Compound & Space group & Functional & Remark & Mean altermagnetic splitting in HSE06 [eV] \\
\hline
CeVF6 & C2/m & a test of r2SCAN+U's magnetic order (no splitting calculated) & not an altermagnet & 0.000 \\
monoclinic FeAgF$_5$ & C2/c & HSE06 & - & 0.021 \\
orthorhombic MnTeCl$_6$ & Pnn2 & a test of r2SCAN+rVV10's magnetic order (no splitting calculated) & - & 0.000 \\
KMnMoO4F & C2/c & HSE06 & - & 0.068 \\
Co2V2O7 & Fdd2 & HSE06 & - & 0.056 \\
tetragonal Cu$_2$GeO$_4$ & P4$_2$/mcm & HSE06 & - & 0.028 \\
monoclinic CuGeO$_3$ & Cc & a test of r2SCAN+U's magnetic order (no splitting calculated) & not an altermagnet & 0.000 \\
orthorhombic CuSiO$_3$ & Pnma & a study of an altermagnet's splitting in HSE06 (with r2SCAN's k-mesh correction) & from a coarse k-mesh & 0.020 \\
tetragonal NbMnO$_4$ & I4$_1$md & a study of an altermagnet's splitting in HSE06 (with r2SCAN+U's k-mesh correction) & from a coarse k-mesh & 0.101 \\
monoclinic MoSn$_2$O$_6$ & Cc & a test of r2SCAN+U's magnetic order (no splitting calculated) & not an altermagnet & 0.000 \\
tetragonal Mn$_2$Bi$_2$O$_3$S$_2$ & I4/mmm & HSE06 & - & 0.575 \\
tetragonal Sr$_2$N$_2$S & P4$_2$/mmc & a test of r2SCAN's magnetic order (no splitting calculated) & not an altermagnet & 0.000 \\
monoclinic MnLi$_3$O$_2$F$_2$ & Cc & HSE06 & - & 0.334 \\
monoclinic Cr$_2$PdRb$_2$Te$_4$ & Pm & a test of r2SCAN+rVV10's magnetic order (no splitting calculated) & not an altermagnet & 0.000 \\
tetragonal Fe$_2$O$_5$P & I4$_1$md & HSE06 & - & 0.305 \\
orthorhombic NiTeO$_3$ & Pnma & HSE06 & - & 0.034 \\
rhombohedral Cu$_2$O$_3$ & R$\bar{3}$c & a study of an altermagnet's splitting in HSE06 (with r2SCAN+U's k-mesh correction) & from a coarse k-mesh & 0.081 \\
orthorhombic RuNaO$_3$ & Pnma & a study of an altermagnet's splitting in HSE06 (with r2SCAN's k-mesh correction) & from a coarse k-mesh & 0.043 \\
tetragonal spinel Mn$_3$O$_4$ & - & a study of an altermagnet's splitting in HSE06 (with r2SCAN+U's k-mesh correction) & from a coarse k-mesh & 0.037 \\
tetragonal Ni$_2$O$_5$S & I4$_1$/amd & HSE06 & - & 0.126 \\
CrTcO4 & I41md & a test of r2SCAN's magnetic order (no splitting calculated) & not an altermagnet & 0.000 \\
tetragonal V$_2$SF$_4$ & P4/nmm & HSE06 & - & 0.009 \\
orthorhombic Ti$_2$YO$_5$ & Pmn2$_1$ & HSE06 & - & 0.001 \\
2H-CoBaO$_3$ & - & a test of r2SCAN+U's magnetic order (no splitting calculated) & - & 0.000 \\
rhombohedral Mo$_2$BO$_3$F$_3$ & R32 & HSE06 & - & 0.015 \\
trigonal Mn$_5$TeCl$_9$ & P$\bar{3}$m1 & a test of r2SCAN+rVV10's magnetic order (no splitting calculated) & - & 0.000 \\
CaYMn2O6 & Pmc21 & a test of r2SCAN's magnetic order (no splitting calculated) & not an altermagnet & 0.000 \\
Co2SiO4 & I-42d & HSE06 & - & 0.028 \\
monoclinic MnCuO$_2$ & C2/c & a test of r2SCAN+U's magnetic order (no splitting calculated) & not an altermagnet & 0.000 \\
monoclinic MoFeBi$_2$O$_7$ & Cc & HSE06 & - & 0.192 \\
rhombohedral FeCoO$_3$ & R3c & a study of an altermagnet's splitting in HSE06 (with r2SCAN's k-mesh correction) & from a coarse k-mesh & 0.027 \\
2H-MnBaO$_3$ & P6$_3$/mmc & a test of r2SCAN's magnetic order (no splitting calculated) & not an altermagnet & 0.000 \\